Calculated properties

At the DFT-r2SCAN level, monoclinic PbSn3S2Se2 (space group C2/m, #12) shows an average distance from Pb to its 6 nearest neighbors of 3.012 angstrom and an average distance from Sn to its 6 nearest neighbors of 2.969 angstrom.